With PET-OMat-S (machine-learned potential), we obtain for iridium on the germanium site in Hf3Ge2 (space group P4/mbm) (1 in every 12 substituted) a substitution energy of 0.28 eV.
With r²SCAN+rVV10, we obtain for Rb2ZrBr6 (space group Fm-3m) a volume of 33.0 Å³/atom.
With DFT-PBEsol, we obtain for LaAgOSe (space group P4/nmm) an elastic Debye temperature of 282.5 K.
With DFT-r2SCAN, we obtain for Ca3Mg2Ag (space group P4/mmm) a lattice constant a of 3.755 Å and a lattice constant c of 12.38 Å.
Calculations on Hg2Zn3S4Se (space group Cm) with DFT-PBEsol yield a transverse speed of sound in a polycrystal of 2.021 km/s and an elastic Debye temperature of 240.8 K.
Calculations on yttrium on the molybdenum site in 3R-moly disulfide (1 in every 12 substituted) with HSE06+D3(BJ) (remark: doubtful: it includes the strain energy of another functional's geometry) yield a substitution energy of 1.11 eV.
With rev-vdW-DF2, we obtain for tantalum on the zirconium site in NaZr2AsTe2 (space group R-3m) (1 in every 8 substituted) a density of states within about 0.4 eV of the Fermi level of 0.316 states/eV per atom.
Calculations on LaYAgCu (space group F-43m) with DFT-r2SCAN yield a density of states within about 0.4 eV of the Fermi level of 0.800 states/eV per atom.
Calculations on a neutral vacancy on the tellurium sublattice (site 4 of 4) in PtSeTe (space group P3m1) (simulation box of 36 atoms) with rVV10 yield a density of states within about 0.4 eV of the Fermi level of 0.395 states/eV per atom.
Calculations on gadolinium on the scandium site (8-fold site) in Sc5Si3 (space group P63/mcm) (1 in every 20 substituted) with DFT-r2SCAN yield a substitution energy of 0.70 eV.
With HISS, we obtain for the (111) surface of Y6Al2C (space group Fm-3m) (16.6 Å film) (remark: doubtful: it includes the strain energy of another functional's geometry) a surface energy of 1.05 J/m2.
Calculations on a neutral Sr vacancy (site 1 of 2) in LiSr3Ru2O9 (space group P-3) (45-atom cell) with DFT-r2SCAN yield a density of states within about 0.4 eV of the Fermi level of 0.541 states/eV per atom.
With DFT-HSE06, we obtain for a neutral vacancy on the hafnium sublattice (next to 6 Hf, 4 Ir and 4 Zn) in Hf4IrZn3 (space group Pmmm) (32-atom cell, chemical potentials of the pure elements) (remark: doubtful: it includes the strain energy of another functional's geometry) a defect formation energy of 1.25 eV.
Calculations on a neutral Zr vacancy in CrTi2ZrN4 (space group P4/mmm) (32-atom cell) with DFT-HSE06 yield a density of states within about 0.4 eV of the Fermi level of 0.263 states/eV per atom, a spin polarisation near the Fermi level of 10.41 % and a largest spin moment on one atom of 2.709 μB.
Calculations on HgSbP (space group P3m1) with DFT-r2SCAN yield a density of states within about 0.4 eV of the Fermi level of 0.286 states/eV per atom.
With LAK, we obtain for BSb (space group P42/mnm) a hole mass (harmonic mean over directions) of 0.277 m_e.